DFT results

[DFT-PBEsol] SnSb2S2Te2 in R-3m, Sn_Te× center, 28 atoms per supercell, pure elements as reference: defect formation enthalpy ΔH_f = -0.58 eV
[DFT-PBEsol] AgFe3 in Pm-3m, V_Ag× center, 32-atom host supercell, Fe-rich regime: defect formation enthalpy ΔH_f = 3.06 eV
[DFT-PBEsol] HfZrO4 in P-4m2, neutral O vacancy (site 2 of 2), under -0.75% of biaxial strain in the (001) plane, 24-atom cell, from the pure elements (remark: doubtful: it includes the strain energy of another functional's geometry): defect formation enthalpy ΔH_f = 6.17 eV
[DFT-r2SCAN] ZrGa3 in C2/m, neutral H interstitial, 32-atom cell, Zr-rich (remark: doubtful: it includes the strain energy of another functional's geometry): defect formation enthalpy ΔH_f = 0.62 eV
[PET-MAD-S 1.6 (machine-learned potential)] cubic NbC, V_C× center, 32-atom host supercell, Nb-rich regime: defect formation enthalpy ΔH_f = -1.01 eV
[PBE+D3(BJ)] tsumoite (BiTe), Bi_Te× center (site 3 of 3), 36-atom host supercell, Te-rich regime (remark: doubtful): defect formation enthalpy ΔH_f = 1.45 eV
[LAK] Al4TeSeS2, neutral Se vacancy in a sheet, 32-atom cell, from the pure elements (remark: doubtful: it includes the strain energy of another functional's geometry): defect formation enthalpy ΔH_f = 3.74 eV
[DFT-PBE] Ru3NbO8 in Cmmm, V_Ru× center (site 2 of 2), 24 atoms per supercell, pure elements as reference: defect formation enthalpy ΔH_f = 2.41 eV